Simulation summary

atomic O adsorbed on Ru(0001) precovered with 2.0 tmm per nm², 1.02 nm² cell, tmm: trimethylenemethane / rev-vdW-DF2 / Bader charge on the adsorbate (net) -0.88 e / change in work function due to adsorption 0.05 eV / highest-frequency harmonic mode of the adsorbate 458 1/cm